First-principles data

We ran transition-state theory on RPBE//r2SCAN+rVV10 on the reaction SiH2Cl2(g) → SiH2Cl* + Cl* (dissociative adsorption) at two neighbouring top atoms (bare C and bare C) on otherwise H-terminated 4H-SiC(000-1) (in-plane supercell area 0.98 nm²) (remark: r2SCAN+rVV10 missed its lab check on barriers; a barrierless path may exist; a spin crossing wasn't calculated; its electronic state is in doubt) and found that its log10 of the rate of crossing the barrier in s⁻¹ (from the gas at 1 Torr, per free site, 1100 °C) is -0.7, its log10 of the rate of crossing the barrier in s⁻¹ (from the gas at 1 Torr, per free site, 1350 °C) is -0.2 and its log10 of the rate of crossing the barrier in s⁻¹ (from the gas at 1 Torr, per free site, 1600 °C) is 0.3.

We ran ωB97M(2) with measured sublimation enthalpies and rev-vdW-DF2's formation energy of the solid on the reaction 2/3 Ru3(CO)12(g) + 6 SiH2I2(g) → Ru2Si3(s) + 3 SiI4(g) + 8 CO(g) + 6 H2(g) (remark: the same calculation in ωB97M-V missed its lab check) and found that its reaction enthalpy at 298 K is 1.46 eV.

When the etch reaction ZnCl2(s) + 2 N2H4(g) → ZnCl2(N2H4)2(g) of bulk solid ZnCl$_2$ in Pna21 is calculated with rev-vdW-DF2//r2SCAN+rVV10 (remark: only r2SCAN+rVV10 has a lab check's verdict), the overall reaction energy per atom removed is -0.54 eV.

We ran B3LYP-D4/C-PCM on the second transition state in the aqueous cleavage of the Si-Si bond of Si(GeH3)(SiH3)(OH)-SiH3 (a cluster model of SiGe) by HF (3 further explicit waters, etchant at 1 mol/L, associative path; at this point: Si-Si breaks and 2 H transfers) and found that its Si-Si distance (bond to the leaving group) is 3.639 Å and its magnitude of the imaginary frequency is 52 cm-1.

We ran PBEsol (partly with r2SCAN force constants) + T-matrix and Boltzmann transport on W on a lattice site (WGe) in alpha-germanium (charge-neutral, N↑ − N↓ = 2) (remark: the same calculation in r2SCAN missed its lab check; leaves out scattering by the defect's spin or reorientation; from a small supercell, whose images affect the defect strongly; the host's gap nearly or wholly closes in this functional) and found that its lattice thermal conductivity at 300 K (1e17 defects/cm³) is 49.8 W/(m K), its lattice thermal conductivity at 300 K (1e18 defects/cm³) is 49.0 W/(m K), its lattice thermal conductivity at 300 K (1e19 defects/cm³) is 43.7 W/(m K), its lattice thermal conductivity at 300 K (1e20 defects/cm³) is 28.7 W/(m K) and its lattice thermal conductivity at 300 K (1e21 defects/cm³) is 11.9 W/(m K).

When an In atom (with a share of the trapped electrons; neighbours O at 2.12, 2.16, 2.19 and 2.48 Å; nearest metal Zn at 2.58 Å; 1.81 Å from the defect) at an O vacancy (charge 0; the missing O was bonded to 3 In and 1 Zn; nearest metals In at 1.8 Å, Zn at 1.8 Å, In at 2.2 Å, In at 2.9 Å and Zn at 3.7 Å) in amorphous In-Ga-Zn oxide (In:Ga:Zn = 1:1:2) is calculated with LAK on r2SCAN geometries (remark: such values missed their lab check, which had only other elements; a learned potential made the glass), the quadrupole coupling C_Q of ¹¹⁵In is -324 MHz and the field-gradient asymmetry η is 0.07.

We ran ωB97M-V//ωB97X-D3(BJ) on the gas-phase dissociation EtSH⁺ → CH2CH2SH + H⁺ (parent molecule: ethanethiol) (remark: not checked against measurements) and found that its dissociation energy at 0 K is 8.54 eV.

When atomic Zn adsorbed on Ru(0001) precovered with 11.8 O per nm² (1.02 nm² cell) is calculated with rev-vdW-DF2, the shortest bond from adsorbate Zn to surface Ru is 2.65 Å.